DFT (r2SCAN) gives an O dangling bond (backed by one Ge) with added H near the interface of GeO2 on Ge(111) (5.3 Å into the amorphous GeO2 from interface 2) (remark: one site in one model; this method missed its lab check) an O–H interatomic distance, q = 0 of 0.969 Å, an oxygen–hydrogen harmonic stretching wavenumber, charge state 0 of 3702 cm⁻¹, an anharmonic O–H stretching frequency, charge state 0 of 3517 cm⁻¹, a harmonic O–D stretching frequency, charge state 0 of 2695 cm⁻¹ and an anharmonically corrected O-D stretch wavenumber for charge state 0 of 2596 cm⁻¹.
harmonic transition-state theory on r²SCAN+rVV10//rev-vdW-DF2 predicts that the reaction Si(CH₃)₃(N(C(CH₃)(NCH₃))(CH₃))* → Si(CH₃)₂(N(C(CH₃)(NCH₃))(CH₃))* + CH₃* on Ni(111) (remark: the same calculation in rev-vdW-DF2 missed its lab check on barriers) has a log₁₀ of the forward rate constant kf (s⁻¹) at 200 °C of 3.3, a log₁₀ of the forward rate constant kf (s⁻¹) at 300 °C of 4.9, a log₁₀ of the forward rate constant kf (s⁻¹) at 400 °C of 6.0, a log10(k_rev/s⁻¹) at 300 °C, per site at unit coverages of -2.9 and a base-10 logarithm of the reactive sticking coefficient at 300 °C of -0.6.
r²SCAN ΔSCF on r²SCAN+rVV10 geometries predicts that a surface Zr atom (bonded to 6 O, and to Se of the adsorbate; 0.8 Å below the adsorbate-free surface's top heavy atom; one of 2 alike) beside reacted H2Se (split into HSe (on Zr) and H (on O)) on clean (1̄11) face of ZrO₂ in the monoclinic phase (coverage 0.75 × 10¹⁴ cm⁻²) (remark: its lab check passed, but had no case like this; other products may be lower; less sure for a transition metal in a compound) has a Zr 3d5/2 BE shift from the substrate signal of -0.24 eV, a Zr 3d5/2 initial-state shift vs. the substrate line of -0.21 eV and a final-state term of ΔEB(Zr 3d5/2) relative to the substrate peak of -0.03 eV.
LAK ΔSCF on r²SCAN geometries predicts that an O atom (neighbours Zn at 1.94 Å (which has 4 O), Ga at 1.99 Å (4 O), Zn at 2.09 Å (4 O), In at 2.16 Å (5 O); 2.35 Å from the defect) at an O vacancy holding one H (charge +1; as H on metal; the missing O was bonded to 2 Ga and 2 Zn; nearest metals Ga at 1.8 Å, Ga at 1.9 Å, Zn at 2.5 Å, Zn at 2.7 Å and Zn at 3.3 Å) in amorphous In-Ga-Zn oxide (In:Ga:Zn = 1:1:4) (remark: not checked against measurements; a learned potential made the glass; includes a lasting rearrangement of the glass; without the cell's charged background, about 0.2 eV higher per unit of positive charge) has an O 1s XPS binding energy shift vs. the mean over O atoms in the defect-free film of 0.42 eV.
RPBE ΔSCF on r²SCAN+rVV10 geometries gives a surface Ti atom (bonded to 5 N, and to F of the adsorbate; 0.2 Å above the adsorbate-free surface's top heavy atom; one of 3 alike) beside reacted SF4 (split into FS (on Ti) and 3 × F (on Ti)) on bare TiN(100) (coverage 0.86 per nm²) (remark: its lab check passed, but had no case like this; other products may be lower) a Ti 2p3/2 BE shift from the substrate signal of 0.89 eV.
r²SCAN-D4/SMD//B3LYP-D4 with no outer waters gives the half-reaction [Sn(C₂O₄)(OH)₃(H₂O)]⁻(aq) + 2 H⁺(aq) + 2 e⁻ → [Sn(C₂O₄)(OH)]⁻(aq) + 3 H₂O (ligand, in any protonation state: oxalate) (remark: the same calculation in ωB97M-V/SMD missed its lab check; the method's mean absolute error on like measurements is 0.26 V) a standard potential E° vs. SHE of 0.20 V.
DFT (r2SCAN) predicts that an H atom (neighbours Ga at 1.53 Å (which has 3 O), Ga at 1.89 Å (4 O); nearest O at 2.31 and 2.39 Å) at interstitial H (charge -1; as H on metal; nearest metals Ga at 1.5 Å, Ga at 1.9 Å, Ga at 2.8 Å, In at 3.0 Å and Ga at 3.1 Å) in amorphous In-Ga-O with In:Ga = 1:2 (remark: such values missed their lab check, which had only other elements; a learned potential made the glass; usually not the lowest form at this charge) has a NQCC C_Q for ²H of 0.095 MHz and an EFG asymmetry parameter η of 0.22.
ωB97M-V/SMD//B3LYP-D4 gives the third saddle point along the reaction path for Ta–O bond rupture by H₃PO₄ in water-solvated TaO(OH)₂-OTaO(OH)₂ (cluster model for Ta₂O₅) (no further explicit waters, etchant at 1 mol/L, a path on which the metal first binds the new group; at this point: Ta-O breaks) a Ta-O Wiberg bond order (bond to the leaving group) of 0.08, an intrinsic atomic orbital (IAO) charge on the Ta center of 2.04 e and an IAO partial charge of the leaving oxygen atom of -0.76 e.